Simulation summary

| Compound | Case | Theory | Potential energy change at 10.08 fs [eV] | Potential energy change at 23.26 fs [eV] | Potential energy change at 42.09 fs [eV] | Potential energy change at 67.07 fs [eV] | Potential energy change at 101.04 fs [eV] |
|---|---|---|---|---|---|---|---|
| (111)-oriented copper with 6.1 × 10¹⁴ sulfur atoms/cm² added to its bare surface | recoil ejection of S from the surface, kick along the outward normal to the S atom, which has 3 S-Cu bonds to the surface and is outermost, 0.66 nm² cell at 0 K, one trajectory after a recoil of 4.769 eV | r2SCAN molecular dynamics | 1.13 | 2.77 | 3.64 | 4.12 | 4.29 |